Q: What does spin-polarized r2SCAN+rVV10 on geometries relaxed without spin give for a ferroelectric o-phase (Pca21) Hf0.5Zr0.5O2 (001) layer between two grounded Ta-terminated TaN (111) contacts (8 cation planes thick, ordered alloy, rock-salt TaN strained to fit the film, abrupt single-domain model, polarization counted from cubic fluorite, with 1/2 N added for each outermost cation at its top interface) (remark: not checked against measurements; an electrode reconstructed)?
A: The energy difference between the polarities (polarized up minus down) is 0.53 J/m².

Q: What does PBEsol with a finer k-mesh on r2SCAN+rVV10 geometries give for a ferroelectric Pca2_1 ZrO2(001) film sandwiched between Mo(110) electrodes under short-circuit conditions (8 cation planes thick, bcc Mo strained to fit the film, abrupt single-domain model, polarization counted from cubic fluorite, with 1/2 F added for each outermost cation at its top interface) (remark: not checked against measurements)?
A: The energy difference between the polarities (polarized up minus down) is -0.12 J/m².

Q: What does r2SCAN+rVV10 give for the short-circuited Ir/PbZr0.5Ti0.5O3/Ir heterostructure (tetragonal P4mm film, all layers (001)-oriented) (16 cation planes thick, ending in (Zr,Ti)O2 below and PbO above, ordered alloy, fcc Ir strained to fit the film, abrupt single-domain model) (remark: not checked against measurements)?
A: The energy difference between the polarities (polarized up minus down) is -0.92 J/m² and the voltage on the top electrode that makes both polarities equally stable (to first order) is 0.58 V.

Task: estimate the r2SCAN+rVV10 result for a ferroelectric o-phase (Pca21) Hf0.5Zr0.5O2 (001) layer between two grounded O-terminated RuO2 (100) contacts (8 cation planes thick, ordered alloy, rutile RuO2 strained to fit the film, abrupt single-domain model, polarization counted from cubic fluorite, with 1/2 O added and 1/2 H added for each outermost cation at its top interface) (remark: not checked against measurements; an energy is sensitive to spin).
Answer: energy difference between the polarities (polarized up minus down) -0.81 J/m²

Q: What does PBEsol with a finer k-mesh on r2SCAN+rVV10 geometries give for a ferroelectric Pca2_1 Hf0.5Zr0.5O2(111) film sandwiched between Ru(0001) electrodes under short-circuit conditions (6 cation planes thick, ordered alloy, hcp Ru strained to fit the film, abrupt single-domain model, polarization counted from cubic fluorite, with Nb in place of the metal of the electrode's first plane at its top interface) (remark: not checked against measurements)?
A: The energy difference between the polarities (polarized up minus down) is 0.19 J/m².

Task: estimate the RPBE on r2SCAN+rVV10 geometries result for t-KNbO3(001) (space group P4mm) between Ru-terminated RuAl(001) electrodes in short circuit (16 cation planes thick, ending in NbO2 below and KO above, CsCl-type RuAl strained to fit the film, abrupt single-domain model) (remark: not checked against measurements; the electrode is strained by up to 5.8%).
Answer: energy difference between the polarities (polarized up minus down) 0.16 J/m²

Q: What does r2SCAN+rVV10 give for a shorted capacitor of tetragonal (P4mm) PbTiO3 (001) between Al(001) electrodes (16 cation planes thick, ending in TiO2 below and PbO above, fcc Al strained to fit the film, abrupt single-domain model) (remark: not checked against measurements; an electrode reconstructed)?
A: The energy difference between the polarities (polarized up minus down) is -0.63 J/m².